OH-bearing amorphous SiO2 in reconstructed form, with HF added at 4.1 per nm², recoil ejection of SiF2(OH) from the surface, SiF2(OH) with 1 Si-O bond to the surface given 15.33 eV of translational energy straight out along the normal, its Si starting 2.76 Å under the highest atom, single run in a 1.45 nm² cell at 0 K / r2SCAN molecular dynamics (remark: a learned potential made the glass) / kinetic energy of the SiF2(OH) along the normal (at 8.8 fs) 13.29 eV / kinetic energy of the SiF2(OH) along the normal (at 19.3 fs) 10.03 eV / kinetic energy of the SiF2(OH) along the normal (at 29.8 fs) 7.46 eV / kinetic energy of the SiF2(OH) along the normal (at 43.3 fs) 4.85 eV / kinetic energy of the SiF2(OH) along the normal (at 59.8 fs) 2.62 eV / kinetic energy of the SiF2(OH) along the normal (at 85.3 fs) 0.98 eV